Simulation summary

[HSE] trigonal GeSi11 (space group P31m, No. 157), neutral missing Si atom (v_Si) (site 5 of 5), supercell of 36 atoms, under silicon-rich conditions (remark: doubtful: it includes the strain energy of another functional's geometry): formation energy = 4.03 eV